Computed values

At the DD-RSH-CAM level, F on the O site (F_O) in Pb2ZrTiO6 (lead zirconate titanate 50/50) (space group R3m, #160) (9b site, 1 Ti and 1 Zr neighbors at an average distance of 2.05 Å) (remark: this method missed its lab check on levels) shows a zero phonon line (hole capture at charge 0) of 3.08 eV, a relaxation energy (hole capture at charge 0) of 1.10 eV, a mean phonon energy (hole capture at charge 0) of 80 meV, a classical barrier to nonradiative capture (hole capture at charge 0) of 0.89 eV, an emission peak if radiative (hole capture at charge 0) of 1.98 eV and an emission width at 300 K (hole capture at charge 0) of 0.73 eV. At the harmonic transition-state theory on r2SCAN+rVV10//rev-vdW-DF2 level, the surface reaction SiBrN(CH3)2(a) → SiN(CH3)2(a) + Br(a) on the Si termination of TiSi(210) (unit cell axes b < c < a) (remark: the same calculation in rev-vdW-DF2 missed its lab check on barriers) shows a log10 of the forward rate constant in s⁻¹ (200 °C) of 11.7, a log10 of the forward rate constant in s⁻¹ (300 °C) of 11.9, a log10 of the forward rate constant in s⁻¹ (400 °C) of 12.0 and a log10 of the backward rate constant in s⁻¹ (300 °C, per site at unit coverages) of 11.5. According to PBE0-D3(BJ)//ωB97X-D3(BJ), gaseous BFCl2 (name: dichlorofluoroborane) (remark: not checked against measurements) has an adiabatic electron affinity of 0.26 eV and an anion vertical detachment energy of 1.81 eV. According to ωB97X-D3(BJ), the reactant complex of the gas-phase ligand exchange ReF6 + Al(CH3)3 → Re(CH3)F5 + Al(CH3)2F (doublet) has an entropy at 298 K and 1 bar relative to the separated reactants of -132.6 J/(mol K), a total Hirshfeld charge on the first reactant's atoms of 0.21 e and a net spin population on the first reactant's atoms of 1.00. According to r2SCAN+rVV10 in VASP, COF2 adsorbed on hydroxylated α-Al2O3(0001), with 15.3 bridging OH per nm² (coverage 0.73 per nm², intact) (remark: not checked against measurements) has an adsorption energy (negative if bound) of -0.58 eV. At the HSE06 (partly with r2SCAN force constants) + T-matrix level, Be on the Ga site (Be_Ga) in zincblende gallium monoarsenide (space group F-43m, #216) (charge state -1) (remark: not checked against measurements; the defect's scattering is probably a little low; a weak resonance can come from the cell's size) shows a resonant phonon-scattering frequency of 3.7 THz. According to optB88-vdW//r2SCAN+rVV10, H2 adsorbed on a full inhibitor layer of (dimethylamino)trimethylsilane (bound by SiMe3(NMe2) + H* → SiC3H9* + C2H7N; 3.0 per nm²) on hydroxylated (-111) surface of monoclinic ZrO2, with 4.5 bridging OH groups per nm² (A = 1.33 nm² per cell) (remark: r2SCAN+rVV10 missed its lab check on layers' densities and losses) has a molecular adsorption energy (negative if bound) of -0.06 eV. According to rev-vdW-DF2, the reaction SiF3CH3* → SiF2CH3* + F* on Si-terminated NbSi2(10-12) (remark: this method missed its lab check) has an activation barrier from the adsorbed reactant of 0.83 eV and an energy of the transition state relative to the gas-phase reactant of 0.52 eV.